Calculated properties

Task: estimate the PET-OMAD-S+D3(BJ) (machine-learned potential) result for ordered Sn₀.₅Ge₀.₅Bi₂Se₄ in #8.
Answer: lowest optical phonon at the zone centre (negative if imaginary) 38.38 cm⁻¹

Q: What does PET-OMat-S (machine-learned potential) give for CoRuSi₂ in #4?
A: The lowest optical phonon at the zone centre (negative if imaginary) is 140.3 cm⁻¹.

Task: estimate the EAM (force field) result for Fe3Co2 in Fmmm.
Answer: lowest optical phonon at the zone centre (negative if imaginary) 53.01 cm⁻¹

Q: What does PBE+D3(BJ) give for Ti4N4Cl3Br in Fmm2?
A: The lowest optical phonon at the zone centre (negative if imaginary) is 69.57 cm⁻¹.

Task: estimate the MEAM (force field) result for Fe₂Mn in #164.
Answer: lowest optical phonon at the zone centre (negative if imaginary) 143.5 cm⁻¹

Q: What does SevenNet-0 (machine-learned potential) give for Al3PAs2 in I-4m2?
A: The lowest optical phonon at the zone centre (negative if imaginary) is 103.4 cm⁻¹.

Q: What does MACE-MPA-0 (machine-learned potential) give for NiLaBP in #129?
A: The lowest optical phonon at the zone centre (negative if imaginary) is 65.42 cm⁻¹.

Q: What does DFT-PBEsol give for Sc3In2N5 in C2/m?
A: The lowest optical phonon at the zone centre (negative if imaginary) is 130.5 cm⁻¹.

Q: What does PET-MAD-S 1.6 (machine-learned potential) give for ordered Ga₀.₆Al₀.₄As₀.₈Sb₀.₂ in #160?
A: The lowest optical phonon at the zone centre (negative if imaginary) is 43.60 cm⁻¹.

Task: estimate the DFT-PBE result for In₄NP₂As in #160.
Answer: lowest optical phonon at the zone centre (negative if imaginary) 35.13 cm⁻¹

Q: What does DFT-PBEsol give for CdHgSTe in P3m1?
A: The lowest optical phonon at the zone centre (negative if imaginary) is 21.65 cm⁻¹.

Task: estimate the DFT-PBE result for CoVSi in #216.
Answer: lowest optical phonon at the zone centre (negative if imaginary) 296.5 cm⁻¹ and birefringence (extraordinary less ordinary index) 0.000

Q: What does PBE+D3(BJ) give for ordered In₀.₅Ga₀.₅Se in #160?
A: The lowest optical phonon at the zone centre (negative if imaginary) is 44.26 cm⁻¹.

Q: What does SevenNet-0 (machine-learned potential) give for Sc₂OSSe in #186?
A: The lowest optical phonon at the zone centre (negative if imaginary) is 42.50 cm⁻¹.

Task: estimate the PET-OMat-S (machine-learned potential) result for CuCo in #12.
Answer: lowest optical phonon at the zone centre (negative if imaginary) 112.4 cm⁻¹

Q: What does MACE-MPA-0+D3(BJ) (machine-learned potential) give for MoW₂S₄Se₂ in #8?
A: The lowest optical phonon at the zone centre (negative if imaginary) is 88.65 cm⁻¹.